r2SCAN+rVV10 gives the neutral point defect Fe_Ta in barium iron tantalate (Ba2FeTaO6) in Fm-3m, no. 225 (pure-element reservoirs, 40-atom supercell) (remark: not the ground state) a formation enthalpy of 7.35 eV.
vdW-DF2 predicts that a sheet of LiSnBr3 in Cmc21 (2 layers) has a directional harmonic mean hole mass ⟨1/m_h*⟩⁻¹ of 1.423 m_0.
DFT-PBEsol gives the neutral point defect V_Ba (next to 4 Ir and 4 Sn) in Ba2Ir2SnSi (barium iridium tin silicide) in P4mm, no. 99 (periodic cell with 24 atoms) a density of states within about 0.4 eV of the Fermi energy of 0.549 states/eV per atom.
PET-OMat-S (machine-learned potential) gives As1 La2 Ni2 P1 in P-6m2, no. 187 a volume per atom of 19.9 A^3/atom.
DFT-r2SCAN predicts that Cd1 F1 H1 O1 in Pmn21, no. 31 has a volume per atom of 11.5 A^3/atom.
DFT-r2SCAN predicts that the neutral point defect Pd_Sn (8-fold site) in BaPdSn3 intermetallic in I4mm, no. 107 (periodic cell with 25 atoms) has a density of states within about 0.4 eV of the Fermi energy of 0.389 states/eV per atom.
DFT-HSE06 gives the (100) surface of Mg2Zn3S5 in I-4m2 (3.9 Å film) an electron affinity χ of 2.94 eV.
DFT-PBEsol gives the neutral point defect Y_Ca (site 1 of 2) in SrCa2YSe4 (strontium calcium yttrium selenide) in P2/m, no. 10 (periodic cell with 32 atoms) a density of states within about 0.4 eV of the Fermi energy of 0.271 states/eV per atom.